| Formula | Space group | Case | Method | Remark | Result |
|---|---|---|---|---|---|
| ScOI | - | Br atom occupying an I lattice site (2-fold site) in a sheet, 25% Br | HSE06 | - | calculated largest energy gap near the Fermi level 3.085 eV; calculated electronic gap between occupied and empty levels 3.085 eV |
| YF3 | P-3c1 | (0001) surface, 10.4 Å film | HSE06 | - | average nearest-neighbor distance ⟨dNN⟩ 2.280 Å; film thickness measured between the outermost atomic centers 9.192 Å; separation of the closest pair of atoms 2.224 Å |
| tetragonal MnCo2Ge | I4/mmm | - | r2SCAN | - | compression modulus 211 GPa |
| (100)-oriented orthorhombic Co5Cu2 surface | Immm | 6.2 Å film | AM05 | doubtful | spin polarization near the Fermi level -72.47 % |
| (100)-oriented tetragonal Rb4IrO4 surface | I4/m | 12.2 Å film | LDA | not the ground state; doubtful: it includes the strain energy of another functional's geometry | surface formation energy 0.69 J/m^2 |
| rhombohedral Pd4Ga3Ge | R3 | Li atom occupying a Ga lattice site, 1 in 12 | r2SCAN | - | ΔE_sub -0.58 eV |
| orthorhombic Cu3SbSe4 | Pmn2_1 | Te atom occupying a Se lattice site (site 1 of 3), 1 in 16 | HSE06 | - | density of states within about 0.4 eV of the Fermi energy 0.111 states/eV per atom |
| Sr2AlBiO6 | P21/c | neutral O vacancy (site 3 of 3), 40-atom cell | PBEsol | - | calculated electronic gap between occupied and empty levels 1.019 eV |
| BaThP2O8 | C2/c | Sn substituting for P, 1 in 8 | HSE06 | - | calculated largest energy gap near the Fermi level 3.653 eV; calculated electronic gap between occupied and empty levels 2.364 eV; net spin magnetic moment per cell 1 μ_B; maximum local spin moment 0.827 μ_B |
| Sc2Rh5B2Si | P4/mbm | Al substituting for B, 1 in 8 | PBEsol | - | density of states within about 0.4 eV of the Fermi energy 0.284 states/eV per atom |
| monoclinic Pb3GeSi4C4Sn4 | C2 | - | r2SCAN | - | mean atomic volume 20.2 A^3/atom |
| orthorhombic TaMo2BC | Pmc2_1 | - | rev-vdW-DF2 | doubtful: it includes the strain energy of another functional's geometry | enthalpy of formation -0.13 eV/atom |
| TaMoS2Te2 | Pm | - | HSE03 | - | calculated band-gap energy 0.00 eV |
| tetragonal Au2In | I4/mmm | Ni atom occupying an Au lattice site, 1 in 18 | optPBE-vdW | - | ΔE_sub 0.55 eV |
| (001)-oriented monoclinic RbZnI3 surface | C2/m | 11.7 Å film | HSE06 | - | surface formation energy 0.03 J/m^2 |
| (100)-oriented tetragonal HfNb2Si2 surface | P4/mbm | 6.8 Å film | HISS+SOC | doubtful: it includes the strain energy of another functional's geometry | surface formation energy 3.01 J/m^2 |